Compound & Symmetry & System & Theory & Remark & Result \\
\hline
clean MgO(100) & - & Si atom (bonded to N and 3 C) of intact adsorbed SiMe3(NMe2), coverage 0.71 per nm² & r2SCAN ΔSCF on r2SCAN+rVV10 geometries & its lab check passed, but had no case like this & Si 2p3/2 XPS binding energy referred to the vacuum level of the surface before adsorption and calibrated to a single measured peak 105.74 eV \\
amorphous HfO2 film surface with an areal OH density of 6.7/nm² & - & reaction OH* + HexSH → C6H13S* + H2O (HexSH = hexanethiol), 1.19 nm² cell, gas at 10 Pa & transition-state theory on r2SCAN+rVV10 & this method missed its lab check on sticking probabilities; a higher saddle may lie on the way; an approximate top, which may be no true saddle; one patch of a glass that a learned potential made & log10 of the site-normalized net reaction rate in s⁻¹ at 150 °C, with competing channels neglected 4.3; log10 of the site-normalized net reaction rate in s⁻¹ at 250 °C, with competing channels neglected 4.2; log10 of the site-normalized net reaction rate in s⁻¹ at 350 °C, with competing channels neglected 4.1; log10 of the site-normalized net reaction rate in s⁻¹ at 450 °C, with competing channels neglected 3.8 \\
lone Mo adatom on the Sn-alloyed Cu(111) surface, with Sn in 25% of top-layer sites & - & - & transition-state theory on RPBE with r2SCAN+rVV10's prefactor & not checked against measurements; functionals disagree on its spin; the added element's arrangement is assumed & single-path hopping rate in the most favorable direction at 25 °C 4.6e+07 s⁻¹; single-path hopping rate in the most favorable direction at 100 °C 3.8e+08 s⁻¹; single-path hopping rate in the most favorable direction at 250 °C 4.1e+09 s⁻¹; single-path hopping rate in the most favorable direction at 400 °C 1.6e+10 s⁻¹ \\
a 6-atom Al cluster on hydroxylated α-Al2O3(0001), with 15.3 bridging OH per nm² & - & lowest form found, unreacted with the surface & rev-vdW-DF2 & the same calculation in r2SCAN+rVV10 missed its lab check; rests on an intact structure that is metastable against reacting with the surface & binding energy per atom relative to isolated adatoms (positive = bound) 1.14 eV; formation energy per atom with respect to bulk metal 0.97 eV; binding energy per atom relative to free atoms (positive = bound) 2.37 eV; ΔE of fission into supported clusters of size 4 and 2 3.03 eV; ΔE of fission into supported clusters of size 3 and 3 2.41 eV \\
Ru adatom on Ru(0001), ε_biax = +3% & - & - & RPBE & the same calculation in r2SCAN+rVV10 missed its lab check on metal adatoms & Ead, free-atom reference (negative for exothermic adsorption) -5.063 eV \\
peroxide O-O dimer (self-trapped holes, defect charge +2) in amorphous In-Ga-O (1:5 In:Ga) & - & on atoms within a few Å of an O site at the top of the valence band, originally bonded to Ga at 1.77 Å, Ga at 1.79 Å & HISS & a learned potential made the glass; not checked against measurements, and a related check on crystals missed; a single hole may be bound too weakly; one site in one model & effective correlation energy U_eff -0.23 eV \\
Al-doped polar orthorhombic ZrO2 (Pca2₁) with Al on 6.25% of cation sites and charge-compensating vacancies on 1.56% of O sites & - & (001) film at -3% biaxial strain, one quasi-random Zr30Al2O63 cell, single domain, axis 1 the long one and 3 along the polarization as counted from fluorite & DFT (PBEsol) & not checked against measurements; functionals disagree widely & e33 -0.13 C/m2 \\
AlH3(N(CH3)3) adsorbed on Al-terminated θ-CuAl2(001) precovered with 8.2 Cl per nm² & - & 1.46 nm² cell & rev-vdW-DF2 & the surface itself rearranges & total net Bader charge summed over the adsorbate atoms -0.06 e; adsorbate-induced work function change -1.00 eV; wavenumber of the stiffest harmonic adsorbate mode 3071 cm⁻¹ \\
diamond cubic Si & Fd-3m & N on Si's site next to interstitial O, charge 0, spin 1/2, about C1 symmetry, nucleus: Si with 4 Si at 2.35 to 2.36 Å, 3.73 Å from the atom with the most spin & HSE06 hybrid DFT & the isotropic part lacks core polarization & eigenvalue of A(²⁹Si) closest to zero -28.8 MHz; intermediate-magnitude principal value of the ²⁹Si hyperfine tensor -30.2 MHz; ²⁹Si principal hyperfine coupling constant of largest magnitude -41.3 MHz \\
gaseous ReO3H⁺ & - & doublet, rearranged, cation of: hydridotrioxorhenium & ωB97X-D3(BJ) & - & energy of zero-point vibrations 0.526 eV; harmonic wavenumber of the lowest-frequency vibration 148 cm⁻¹; maximum harmonic wavenumber ν̃_max 3781 cm⁻¹ \\
the gas-phase dissociative electron attachment e⁻ + MeSO3H → SO2(OH)⁻ + CH3 & - & parent molecule: methanesulfonic acid & ωB97M-V//ωB97X-D3(BJ) & not checked against measurements & thermochemical threshold Eth(0 K) 0.03 eV \\
β-Ga2O3 & - & - & PBEsol (partly with r2SCAN force constants) + 3- and 4-phonon and isotope scattering & not checked against measurements & mode-averaged phonon scattering rate at 300 K for a frequency of 1.5 THz 42 ns⁻¹; mode-averaged phonon scattering rate at 300 K for a frequency of 2 THz 70 ns⁻¹; mode-averaged phonon scattering rate at 300 K for a frequency of 3 THz 140 ns⁻¹; mode-averaged phonon scattering rate at 300 K for a frequency of 4 THz 230 ns⁻¹; mode-averaged phonon scattering rate at 300 K for a frequency of 6 THz 350 ns⁻¹ \\
fcc Cu(100) with a thin SiO2 capping layer generated by melt-quench & - & layer of 38 atoms per nm², mean of 2 samples, 102 Å² surface cell & PBEsol + Boltzmann transport & the same calculation in r2SCAN missed its lab check; a learned potential made the layer & drift-momentum loss fraction 1 − p on electron scattering (specular = 0) 0.504; (ρ − ρ_bulk)·d per surface of a thick film 5.79 μΩ cm nm \\
ZnEt2 adsorbed on bare amorphous InGaZnO4 & - & coverage 0.86 per nm², intact & ωB97M-V//r2SCAN+rVV10 & not checked against measurements; one small patch, and a learned potential made the glass; at best metastable, as a reacted form is lower in r2SCAN+rVV10 & adsorption energy, defined as E(adsorbate/surface) − E(surface) − E(free adsorbate) -1.65 eV \\
clean c-TaN(100) with a distorted structure & - & C atom (bonded to O and 2 C) of intact adsorbed acetylacetone (enol), coverage 0.65 per nm² & PBEsol ΔSCF on r2SCAN+rVV10 geometries & not checked against measurements; the thin slab distorts; the surface is metastable, as it has a lower form; the slab is probably too thin, so it may be 0.4 eV off; at best metastable, as a reacted form is lower & core-level C 1s binding-energy shift (relative to C bonded to O and 2 C in gaseous Hacac, 1.25, 1.43 and 1.50 Å from its heavy neighbours, after adding the adsorbate-free surface's work function) -3.06 eV \\
the gas-phase reaction WCl6 + NH3 → WCl5(NH2) + HCl & - & - & transition-state theory on ωB97M(2)//PBE0-D3(BJ) & not checked against measurements; the barrier from the reactants' complex may be much higher & log10 of the pseudo-first-order rate constant in s⁻¹ at 100 Pa of co-reactant and 200 °C -5.5; log10 of the pseudo-first-order rate constant in s⁻¹ at 100 Pa of co-reactant and 300 °C -4.0; log10 of the pseudo-first-order rate constant in s⁻¹ at 100 Pa of co-reactant and 400 °C -3.0 \\